DFT results

We ran r²SCAN on Pb3Mg3S2Se4 [P4mm] and found that its hole effective mass (harmonic mean over directions) is 0.333 m_e.
When CdZnGeO4 [Imma] is calculated with WC, the calculated smallest direct gap is 0.491 eV.
We ran GGA-PBE on cubic perovskite PbSnO3 [Pm-3m] and found that its lattice constant a is 4.126 Å.
When cubic perovskite PbZrO3 is calculated with rSCAN, the me* is 0.29 m_e.